1. TaNbBi2 intermetallic (Imm2): GGA-PBEsol (remark: doubtful) arithmetic mean of the Voigt and Reuss shear moduli 45.47 GPa, isotropic Young's modulus in the Voigt–Reuss–Hill (VRH) scheme 121.7 GPa, Hill-averaged Poisson ratio 0.338, longitudinal wave velocity of the polycrystalline aggregate 3.801 km s⁻¹, S-wave velocity of the polycrystalline material 1.881 km s⁻¹, Debye characteristic temperature from elastic data 223.2 K